Computed values

At the DFT (r2SCAN) level, a Zn atom (bonded to 5 O; 2.51 Å from the defect) at interstitial H (charge +1; as a hydroxyl; nearest metals Ga at 2.4 Å, Zn at 2.5 Å, Zn at 2.7 Å, Zn at 2.8 Å and Ga at 3.0 Å) in am-InGaZnO4 (remark: not checked against measurements; a learned potential made the glass; without the cell's charged background, about 0.2 eV higher per unit of positive charge; with the core hole its sign may differ) shows a Zn 1s binding energy shift in the initial-state approximation, relative to the Zn mean in the pristine film of -0.01 eV and an initial-state Zn 1s core-level shift (CLS) from the same atom's binding energy in the pristine structure of 0.13 eV.